When cleavage through a sheet of Si on Mo sites in the (001) plane of MoSi2 (I4/mmm) (C11b structure, 2.44 Si per nm² or 1 per 4 primitive cells of the plane, neutral cell, cut between atomic planes 1.33 Å apart, with Si outermost on both sides) is calculated with RPBE on rescaled r²SCAN geometries (remark: not checked against measurements), the change in the work of rigid separation from the pure host value, per silicon atom is -2.35 eV, the ideal cleavage strength (rigid separation, estimated at the opening where the r2SCAN stress peaks) is 25.8 GPa and the estimated change in peak cohesive stress (σ_max − σ_max,pure)/σ_max,pure at the r2SCAN peak-traction opening is -19.9 %.